DFT results

When ordered ZnS₀.₂Te₀.₈ (space group #160) is calculated with PET-MAD-S 1.6 (machine-learned potential), the bulk modulus is 51 GPa.
We ran MACE-MPA-0 (machine-learned potential) on ZnSnO3 (space group C2/m) and found that its bulk modulus is 121 GPa.